At the B3LYP-D4/C-PCM level, the first transition state in the aqueous cleavage of the In-N bond of [In(OH)3-NH2]⁻ (a cluster model of InN in an alkali) by H2O2 (keeping its O-O bond) (3 further explicit waters, etchant at 1 mol/L, a path on which the metal first binds the new group; at this point: In-O forms and 2 H transfers) shows a r(In–N_leaving) of 2.277 Å, a magnitude of the imaginary frequency ν‡ of 340 cm^-1, a d(In–O) of the forming bond of 2.582 Å and an angle θ between the incipient bond and the bond to the leaving group (LG) of 77 degrees.